Computed values

Formula	System	Functional	Remark	Electron affinity from the bulk band edge for the surface with the higher vacuum level [eV]	Electron affinity χ of the lower-E_vac face, referenced to the bulk conduction band minimum [eV]
a free-standing (001) film of 8 cation layers cut from tetragonal (P42/nmc) Hf0.5Zr0.5O2	indexed on a 3.6 × 3.6 × 5.2 Å cell, Hf and Zr in alternate planes, with 2 H2O taken up on each face per 26 Å² cell	r²SCAN+rVV10	not checked against measurements; it may have no barrier to the lower form; sensitive to the arrangement of H; only metastable; the k-mesh can miss a band edge	1.43	0.60